According to r2SCAN+U, Ca2CoF6 (No. 14) has a Vzz at the Ca nucleus of 2.70 ×10²¹ V/m², a Ca quadrupolar asymmetry parameter ηQ of 0.64, a magnitude of CQ(Ca) of 2.66 MHz, a position of the highest-frequency peak in the calcium NQR spectrum of 0.546 MHz, a Vzz at the Co nucleus of 10.3 ×10²¹ V/m² and a Co quadrupolar asymmetry parameter ηQ of 0.67.

According to r2SCAN+rVV10, RbPbBi (No. 44) has a Vzz at the Pb nucleus of -31.0 ×10²¹ V/m², a Pb quadrupolar asymmetry parameter ηQ of 0.48, a Vzz at the Bi nucleus of 59.7 ×10²¹ V/m², a Bi quadrupolar asymmetry parameter ηQ of 0.47, a magnitude of CQ(Bi) of 609 MHz and a position of the highest-frequency peak in the bismuth NQR spectrum of 99.7 MHz.

At the r2SCAN+U level, Ag3NpF8 (No. 139) shows a Vzz at the F nucleus of 2.81 ×10²¹ V/m² and a F quadrupolar asymmetry parameter ηQ of 0.03.

According to r2SCAN, LaYRh4In2 (No. 187) has a Vzz at the In nucleus of 13.3 ×10²¹ V/m², an In quadrupolar asymmetry parameter ηQ of 0.00, a magnitude of CQ(In) of 249 MHz and a position of the highest-frequency peak in the indium NQR spectrum of 41.5 MHz.

According to r2SCAN, BaNd2Mo4O16 (C2/c) has a Vzz at the Ba nucleus of -14.6 ×10²¹ V/m², a Ba quadrupolar asymmetry parameter ηQ of 0.45, a magnitude of CQ(Ba) of 83.3 MHz and a position of the highest-frequency peak in the barium NQR spectrum of 43.0 MHz.

According to r2SCAN+rVV10, TlMgAlCl6 (No. 149) has a Vzz at the Al nucleus of -0.059 ×10²¹ V/m², an Al quadrupolar asymmetry parameter ηQ of 0.00, a magnitude of CQ(Al) of 0.210 MHz, a position of the highest-frequency peak in the aluminum NQR spectrum of 0.063 MHz, a Vzz at the Cl nucleus of 9.32 ×10²¹ V/m² and a Cl quadrupolar asymmetry parameter ηQ of 0.88.

At the r2SCAN+U level, columbite-(Fe) (ferrous niobate) shows a Vzz at the Fe nucleus of 20.4 ×10²¹ V/m², a Fe quadrupolar asymmetry parameter ηQ of 0.33, a Vzz at the Nb nucleus of 7.12 ×10²¹ V/m², a Nb quadrupolar asymmetry parameter ηQ of 0.18, a magnitude of CQ(Nb) of 55.1 MHz and a position of the highest-frequency peak in the niobium NQR spectrum of 9.15 MHz.

At the r2SCAN level, BaCa2LaCo (No. 123) shows a Vzz at the Co nucleus of 4.88 ×10²¹ V/m², a Co quadrupolar asymmetry parameter ηQ of 0.00, a magnitude of CQ(Co) of 49.6 MHz and a position of the highest-frequency peak in the cobalt NQR spectrum of 10.6 MHz.

At the r2SCAN level, LaPdSn3 (No. 31) shows a Vzz at the La nucleus of -8.90 ×10²¹ V/m², a La quadrupolar asymmetry parameter ηQ of 0.56, a magnitude of CQ(La) of 44.3 MHz, a position of the highest-frequency peak in the lanthanum NQR spectrum of 9.18 MHz, a Vzz at the Pd nucleus of -4.36 ×10²¹ V/m² and a Pd quadrupolar asymmetry parameter ηQ of 0.07.

At the r2SCAN level, Y2Ir4ZnGa3 (No. 115) shows a Vzz at the Y nucleus of 0.83 ×10²¹ V/m², an Y quadrupolar asymmetry parameter ηQ of 0.60, a Vzz at the Zn nucleus of -0.12 ×10²¹ V/m², a Zn quadrupolar asymmetry parameter ηQ of 0.00, a magnitude of CQ(Zn) of 0.348 MHz and a position of the highest-frequency peak in the zinc NQR spectrum of 0.105 MHz.

According to r2SCAN+U+rVV10, Rb3CuBr5 (No. 97) has a Vzz at the Cu nucleus of -16.4 ×10²¹ V/m², a Cu quadrupolar asymmetry parameter ηQ of 0.04, a magnitude of CQ(Cu) of 87.3 MHz and a position of the highest-frequency peak in the copper NQR spectrum of 43.7 MHz.

At the r2SCAN+rVV10 level, Rb3Tl2US6 (No. 12) shows a Vzz at the Tl nucleus of -3.24 ×10²¹ V/m² and a Tl quadrupolar asymmetry parameter ηQ of 0.68.

According to r2SCAN+rVV10, K2Cr2UTe6 (C2/m) has a Vzz at the K nucleus of -1.59 ×10²¹ V/m², a K quadrupolar asymmetry parameter ηQ of 0.26, a magnitude of CQ(K) of 2.32 MHz, a position of the highest-frequency peak in the potassium NQR spectrum of 1.17 MHz, a Vzz at the Cr nucleus of -0.64 ×10²¹ V/m² and a Cr quadrupolar asymmetry parameter ηQ of 0.21.

At the r2SCAN level, Ti5Ni2Zn4 (No. 55) shows a Vzz at the Ni nucleus of 4.47 ×10²¹ V/m², a Ni quadrupolar asymmetry parameter ηQ of 0.24, a magnitude of CQ(Ni) of 17.5 MHz and a position of the highest-frequency peak in the nickel NQR spectrum of 8.83 MHz.

At the r2SCAN level, NbRh2Ir (No. 123) shows a Vzz at the Nb nucleus of 1.47 ×10²¹ V/m², a Nb quadrupolar asymmetry parameter ηQ of 0.00, a magnitude of CQ(Nb) of 11.4 MHz, a position of the highest-frequency peak in the niobium NQR spectrum of 1.89 MHz, a Vzz at the Rh nucleus of -2.37 ×10²¹ V/m² and a Rh quadrupolar asymmetry parameter ηQ of 0.73.

At the r2SCAN level, Cu2CdSnSe2S2 (Fmm2) shows a Vzz at the Cu nucleus of 1.73 ×10²¹ V/m², a Cu quadrupolar asymmetry parameter ηQ of 0.40, a magnitude of CQ(Cu) of 9.22 MHz, a position of the highest-frequency peak in the copper NQR spectrum of 4.73 MHz, a Vzz at the Cd nucleus of -1.49 ×10²¹ V/m² and a Cd quadrupolar asymmetry parameter ηQ of 0.40.